crystal	symmetry	case	method	surface formation energy [J/m²]
monoclinic Ti$_5$TlSe$_8$	C2/m, No. 12	(20$\bar{1}$)-oriented surface, top layer a half layer of Tl, then Se	r2SCAN	0.2
6H-BaRuO3	P63/mmc	(0001) surface, ending in half a plane of Ru over 3 O	r2SCAN	1.3
trigonal WSeS	P$\bar{3}$m1, No. 164	(0001)-oriented surface, top layer Se, then W	r²SCAN+rVV10	0.2
tetragonal Sc$_2$O$_2$Te	I4/mmm, No. 139	(001)-oriented surface, top layer a half layer of Te, then Sc	r2SCAN	0.5
monoclinic VSrO$_3$	P2$_1$/m, No. 11	(010)-oriented surface, top layer VSrO3, then VSrO3	r²SCAN+U	0.7
tetragonal Co$_2$ErSi$_2$	I4/mmm, No. 139	(101)-oriented surface, top layer a half layer of Er, then Co	r2SCAN	2.4
barite-type BaSeO$_4$	-	(001)-oriented surface, top layer O, then O and Ba	r2SCAN	0.4
NiRhF6	R-3	(01-12) surface, ending in half a plane of F over 2 F and NiRh	r2SCAN	0.5
T2-Al$_2$MgC$_2$	-	(10$\bar{1}$1)-oriented surface, top layer Al, then C	r2SCAN	1.6
tetragonal Ca$_4$SrBa$_4$	I4/mmm, No. 139	(110)-oriented surface, top layer Ba$_2$Ca, then SrCa$_2$	r2SCAN	0.3
orthorhombic SnTiO$_4$	Cmmm, No. 65	(100)-oriented surface, top layer O, then TiSnO$_2$	r2SCAN	1.2
monoclinic FePS	P2$_1$/c, No. 14	(001)-oriented surface, top layer P, then S	r2SCAN	1.2